DFT results

Compound, Theory, Remark, Result
hexagonal Nb₄AlC₃(0001)/trigonal Si₃N₄(10-10) contact, r2SCAN+rVV10 with HSE06 band edges, this method failed a lab check: a barrier's change between two metals on one substrate, barrier height Φ_Bn 3.74 eV; barrier height Φ_Bp 2.40 eV
NiAl/β-Ga₂O₃(010) stack, r2SCAN with HSE06 band edges, this method failed its lab check, barrier height Φ_Bn 0.34 eV; barrier height Φ_Bp 3.84 eV
Pnma Rb2ZnCl4(001) on Pmn21 Te2SO7(010), r2SCAN+rVV10 with HSE06 band edges, -, E_v(Rb₂ZnCl₄) - E_v(Te₂SO₇) 1.41 eV; E_c(Rb₂ZnCl₄) - E_c(Te₂SO₇) 2.55 eV
amorphous Al0.8Ga0.2O1.5 on 4H-SiC, r2SCAN with hybrid band edges, a learned potential made the glass, hole barrier height 2.971 eV
GaAs0.8125P0.1875/Al0.375Ga0.625As0.875P0.125 on GaAs0.875Sb0.125(001), HSE06+SOC, -, E_c(Al₀.₃₇₅Ga₀.₆₂₅As₀.₈₇₅P₀.₁₂₅) - E_c(GaAs₀.₈₁₂₅P₀.₁₈₇₅) 0.247 eV; E_v(GaAs₀.₈₁₂₅P₀.₁₈₇₅) - E_v(Al₀.₃₇₅Ga₀.₆₂₅As₀.₈₇₅P₀.₁₂₅) 0.202 eV; calculated band gap of GaAs₀.₈₁₂₅P₀.₁₈₇₅ 1.311 eV; calculated band gap of Al₀.₃₇₅Ga₀.₆₂₅As₀.₈₇₅P₀.₁₂₅ 1.760 eV
amorphous Al₀.₇Si₀.₃O₁.₆₅/GaN interface, r2SCAN with hybrid band edges, a learned potential made the glass; this method failed a lab check: barrier for electrons, electron barrier height 3.329 eV
crystalline Os on amorphous HfO2, r2SCAN with HSE06 band edges, a learned potential made the glass; doubtful, barrier height Φ_Bp 3.41 eV
hexagonal CuScO₂(11-20)/cubic SiGe(110), r2SCAN+rVV10, -, ideal work of separation 1.32 J/m²; closest atomic contact across the interface 1.68 Å; interface dipole potential -1.34 eV
W(110)–β-gallia-type Ga₂O₃(100) interface, r2SCAN+rVV10, this method failed a lab check: a work of adhesion's change between two substrates, ideal work of separation 1.90 J/m²; work of adhesion (capped at twice the metal surface energy) 1.90 J/m²; wetting angle θ 121 deg
OsB2 on InGaAs2(110), DFT-r2SCAN, -, interfacial energy per unit area (γ_int) 1.54 J/m²
cubic CaSe(100)/trigonal Te(10-10), r2SCAN+rVV10, -, ideal work of separation 0.32 J/m²; closest atomic contact across the interface 3.34 Å; interface dipole potential -0.35 eV
Nb(110)–LiF(001) interface, r2SCAN+rVV10 with HSE06 band edges, -, barrier height Φ_Bn 4.98 eV
rhombohedral Ba₃P₂O₈(0001)/tetragonal AlGaAs₂(100) [zincblende (110)], r2SCAN+rVV10, -, ideal work of separation 0.21 J/m²; closest atomic contact across the interface 3.49 Å; interface dipole potential -0.45 eV
tetragonal Sn(100)/cubic RbGeI₃(110), r2SCAN+rVV10, -, closest atomic contact across the interface 2.86 Å; interface dipole potential -0.70 eV
junction between Hg₀.₄₃₇₅Mg₀.₅₆₂₅S₀.₄₃₇₅Te₀.₅₆₂₅ and GaSb (substrate: GaSb(110)), HSE06+SOC, -, E_v(Hg₀.₄₃₇₅Mg₀.₅₆₂₅S₀.₄₃₇₅Te₀.₅₆₂₅) - E_v(GaSb) -1.133 eV; calculated band gap of Hg₀.₄₃₇₅Mg₀.₅₆₂₅S₀.₄₃₇₅Te₀.₅₆₂₅ 1.424 eV; calculated band gap of GaSb 0.593 eV
Sn3Mo on amorphous ZrO2, DFT-r2SCAN, a learned potential made the glass; this method failed a lab check: effective work function on HfO₂, effective work function 4.303 eV
cubic NdTe(100)/cubic Cu₃VS₄(110), r2SCAN+rVV10, -, closest atomic contact across the interface 2.53 Å; interface dipole potential -0.75 eV
I-42m Cu2CdSnTe4(001) on C2/m As2Te3(201), r2SCAN+rVV10 with HSE06 band edges, -, E_v(Cu₂CdSnTe₄) - E_v(As₂Te₃) 0.43 eV; E_c(Cu₂CdSnTe₄) - E_c(As₂Te₃) 0.27 eV
bilayer LaSe3, r2SCAN+rVV10, -, normal stiffness 54.8 GPa/nm; shear stiffness K_s 13.3 GPa/nm; interlayer distance between facing atomic planes 3.526 Å
PtAl₂/6H-SiC(0001) stack, DFT-r2SCAN, -, interfacial energy per unit area (γ_int) 2.03 J/m²
"Hf₅Si₃/Si(110) stack, with interfacial Ge", DFT-r2SCAN, -, interfacial energy per unit area (γ_int) 1.01 J/m²
orthorhombic SrHfO₃(010)/cubic Au(100), r2SCAN+rVV10, this method missed its lab check, out-of-plane electronic dielectric constant of the film 4.09
cubic Lu₂O₃(110) on a trigonal La₂O₃(0001) substrate, r2SCAN+rVV10 with HSE06 band edges, -, E_v(Lu₂O₃) - E_v(La₂O₃) 0.00 eV; E_c(Lu₂O₃) - E_c(La₂O₃) 0.44 eV
amorphous Si₀.₈Al₀.₂O₁.₆₃N₀.₁₈/4H-SiC interface, dielectric-dependent PBE0, a learned potential made the glass, calculated band gap of the dielectric 8.224 eV
Rh(111) on ZnGa2O4(001) (spinel structure), r2SCAN+rVV10, -, interfacial distance 1.74 Å
ScB₂/diamond(111) stack, r2SCAN with HSE06 band edges, this method failed its lab check, barrier height Φ_Bn 4.39 eV; barrier height Φ_Bp 0.91 eV
VPt₃/GaN(000-1) stack, DFT-r2SCAN, -, interfacial energy per unit area (γ_int) 1.39 J/m²
"amorphous ZrO₂ with a largely disordered LaMo metal gate, with 2 interfacial O atoms per nm²", DFT-r2SCAN, a learned potential made the glass, work function of the metal surface exposed by separating the interface 2.801 eV; unrelaxed work of separation 4.069 J/m²
junction between β-Al₁.₂₅In₀.₅Ga₀.₂₅O₃ and β-Ga₁.₂₅Al₀.₇₅O₃ (substrate: β-Ga₂O₃(−201)), a dielectric-dependent hybrid+SOC, this method failed a lab check: barrier for holes, E_v(β-Al1.25In0.5Ga0.25O3) - E_v(β-Ga1.25Al0.75O3) 0.186 eV
rhombohedral Ni₃Se₂(10-11)/orthorhombic PtSi(100), r2SCAN+rVV10, -, ideal work of separation 1.60 J/m²; closest atomic contact across the interface 2.17 Å; work function of Ni₃Se₂ minus that of PtSi -0.56 eV
crystalline Os3Cu on amorphous ZrO2 with 7 O/nm² between them, r2SCAN with HSE06 band edges, a learned potential made the glass; doubtful, barrier height Φ_Bp 2.461 eV
cubic TiC(100)/orthorhombic Mg₂SiO₄(100), r2SCAN+rVV10, -, closest atomic contact across the interface 2.16 Å; interface dipole potential 1.18 eV